amorphous InGaZnO4, In atom (with a share of the trapped electrons; neighbours O at 2.19, 2.30, 2.37 and 2.56 Å; nearest metal Zn at 2.87 Å; 2.26 Å from the defect) at an O vacancy holding one H (charge -1; as H on metal; the missing O was bonded to 2 In and 2 Zn; nearest metals Zn at 1.6 Å, Zn at 2.2 Å, In at 2.3 Å, In at 2.6 Å and Zn at 3.1 Å) by DFT-r2SCAN (remark: such values missed their lab check, which had only other elements; a learned potential made the glass; it may ionize in a larger cell; metals trap two of the electrons, and in HSE06 such forms are almost never as stable as charge +1; includes a lasting rearrangement of the glass) -> indium-115 quadrupolar coupling C_Q -264 MHz, quadrupole asymmetry parameter η 0.36
amorphous indium gallium zinc oxide with an atomic ratio of In:Ga:Zn = 10:1:1, In atom (bonded to 5 O; 2.71 Å from the defect) at interstitial H (charge +1; as a hydroxyl; nearest metals In at 2.6 Å, In at 2.7 Å, In at 2.7 Å, Ga at 2.9 Å and In at 3.0 Å) by LAK on r²SCAN geometries (remark: such values missed their lab check, which had only other elements; a learned potential made the glass) -> indium-115 quadrupolar coupling C_Q -188 MHz
a-InZnO (In:Zn = 2:1), In atom (bonded to 6 O; 3.06 Å from the defect) at interstitial H (charge -1; as H on metal; nearest metals In at 1.9 Å, In at 1.9 Å, In at 3.0 Å, In at 3.1 Å and In at 3.4 Å) by HSE06 on r²SCAN geometries (remark: such values missed their lab check, which had only other elements; a learned potential made the glass; the structure isn't a minimum in HSE06; usually not the lowest form at this charge) -> indium-115 quadrupolar coupling C_Q 350 MHz
amorphous In-Ga-Zn oxide (In:Ga:Zn = 4:2:3), In atom (neighbours O at 2.01, 2.08, 2.23 and 2.31 Å; H at 1.84 Å; nearest metal Ga at 3.10 Å; 1.84 Å from the defect) at an O vacancy holding two H (charge +2; as one H on metal and a hydroxyl; the missing O was bonded to 3 In; nearest metals In at 2.0 Å, In at 2.2 Å, In at 2.2 Å, Ga at 3.0 Å and Zn at 3.1 Å) by HSE06 on r²SCAN geometries (remark: such values missed their lab check, which had only other elements; a learned potential made the glass) -> indium-115 quadrupolar coupling C_Q 323 MHz, quadrupole asymmetry parameter η 0.87